Calculated properties

## amorphous SiO2 with 2.1 OSiMe3 and 2.1 OH per nm², surface C atom (bonded to 3 H, and to C of the adsorbate; 0.4 Å above the adsorbate-free surface's top heavy atom) beside reacted HCOOH (turned into C2H5O2 (with CH3 from the slab, on Si)), surface coverage 0.69 nm⁻²
PBEsol ΔSCF on r2SCAN+rVV10 geometries results
remark: its lab check passed, but had no case like this; one small patch, and a learned potential made the glass; the surface is metastable, as it has a lower form; other products may be lower
binding energy E_b of the carbon 1s level with respect to the vacuum level of the surface without adsorbates (calibrated to one measured line): 289.65 eV

## Ru(0001), with a quarter layer of O in hcp hollows (2×2), C atom (bonded to 2 H and C, and to Ru of the surface; one of 2 alike) of intact adsorbed C2H4, coverage 0.99 per nm²
r2SCAN ΔSCF on r2SCAN+rVV10 geometries results
C 1s binding energy (referenced to the Fermi level, calibrated to one measured line): 283.49 eV

## bare, unpassivated (0001) surface of the α polymorph of Al₂O₃, C atom (in C3H5O2; bonded to 2 O and C) of reacted EtCOOH (split into C3H5O2 (on Al) and H (on O)), surface coverage 0.73 nm⁻²
HSE06 ΔSCF on r2SCAN+rVV10 geometries results
remark: other products may be lower; less sure, as electrons probably drifted into a level that the hole pulls down
binding energy E_b of the carbon 1s level with respect to the vacuum level of the surface without adsorbates (calibrated to one measured line): 294.09 eV

## hydroxylated monoclinic HfO₂(1̄11) surface (2.3 terminal OH/nm², 2.3 bridging OH/nm²), C atom (in C6H15O3Si; bonded to 2 H, O and C; one of 3 alike) of the adsorbed product of the step O-H* + Si(OEt)4 → O-Si(OEt)3* + EtOH, surface coverage 0.76 nm⁻²
r2SCAN ΔSCF on r2SCAN+rVV10 geometries results
remark: its lab check passed, but had no case like this; the product may have lower forms
binding energy E_b of the carbon 1s level with respect to the vacuum level of the surface without adsorbates (calibrated to one measured line): 291.26 eV

## H–Si(110) (one Si–H bond per top-layer atom), C atom (in C2H5; bonded to 3 H and C) of reacted C2H4 (turned into C2H5 (with H from the slab, on Si)), surface coverage 0.80 nm⁻²
PBEsol ΔSCF on r2SCAN+rVV10 geometries results
remark: other products may be lower
binding energy E_b of the carbon 1s level with respect to the vacuum level of the surface without adsorbates (calibrated to one measured line): 289.42 eV

## bare Mo(110), C atom (bonded to 2 H, C and I) of intact adsorbed EtI, coverage 0.89 per nm²
PBEsol ΔSCF on r2SCAN+rVV10 geometries results
remark: its lab check passed, but had no case like this; at best metastable, as a reacted form is lower
C 1s binding energy (referenced to the Fermi level, calibrated to one measured line): 283.87 eV